Calculated properties

| crystal | symmetry | theory | average volume per atom [Å^3/atom] |
|---|---|---|---|
| NiFe₃Si₂ | Amm2, orthorhombic | PBEsol | 11 |
| SnPbO₂ | P2₁/m, monoclinic | rev-vdW-DF2 | 19 |
| K2RbTi3P3Br6 | P-62m | SevenNet-l3i5 (machine-learned potential) | 30 |
| Al₄CuRu | I422, tetragonal | PBEsol | 15 |